Simulation summary

1. LaRu2Ga5 (Immm): r2SCAN Re ε$_{r}$ at 633 nm wavelength -2.6, ε″(633 nm) 16
2. NiPt (Pmmn): r2SCAN Re ε$_{r}$ at 633 nm wavelength -16, ε″(633 nm) 26
3. BaAu$_{2}$P (I-4m2): r2SCAN+rVV10 Re ε$_{r}$ at 633 nm wavelength 8.6, ε″(633 nm) 4.3
4. Rh4Pd5Ge4 (I4/m): r2SCAN Re ε$_{r}$ at 633 nm wavelength -0.99, ε″(633 nm) 19
5. Sr$_{2}$Ag$_{3}$Ge (Pmm2): r2SCAN Re ε$_{r}$ at 633 nm wavelength 0.98, ε″(633 nm) 15
6. NiPdSi (P-62m): r2SCAN Re ε$_{r}$ at 633 nm wavelength -2.7, ε″(633 nm) 17
7. Nb$_{4}$AuGaC$_{2}$ (P-6m2): r2SCAN Re ε$_{r}$ at 633 nm wavelength -0.48, ε″(633 nm) 21
8. Ba$_{2}$MgGa$_{4}$Al$_{3}$ (P-4m2): r2SCAN Re ε$_{r}$ at 633 nm wavelength 6.5, ε″(633 nm) 27
9. Nb$_{4}$BSe$_{5}$ (C2/m): r2SCAN Re ε$_{r}$ at 633 nm wavelength 3.1, ε″(633 nm) 18
10. Ba$_{2}$Sb$_{2}$As (Immm): r2SCAN+rVV10 Re ε$_{r}$ at 633 nm wavelength 1.9, ε″(633 nm) 14
11. Fe$_{5}$Al$_{3}$ (Cmmm): r2SCAN Re ε$_{r}$ at 633 nm wavelength 2.7, ε″(633 nm) 15
12. Cu$_{6}$TiNbTe$_{8}$ (P-4m2): r2SCAN+rVV10 Re ε$_{r}$ at 633 nm wavelength 17, ε″(633 nm) 8.1
13. La$_{2}$Zn$_{4}$In$_{3}$Al (P-4m2): r2SCAN Re ε$_{r}$ at 633 nm wavelength -1.9, ε″(633 nm) 25
14. Rh$_{3}$Pt$_{3}$Zn$_{2}$ (Pmmm): r2SCAN Re ε$_{r}$ at 633 nm wavelength -24, ε″(633 nm) 23
15. SrFeF$_{6}$ (R-3m): r2SCAN+U Re ε$_{r}$ at 633 nm wavelength 2.8, ε″(633 nm) 1.0
16. Cu$_{3}$Co$_{3}$S$_{8}$ (R-3m): r2SCAN Re ε$_{r}$ at 633 nm wavelength 7.1, ε″(633 nm) 14